First-principles data

According to PBEsol, Cs₃AuGe₄ (space group Pmmn, No. 59) has a m_e* of 0.92 mₑ.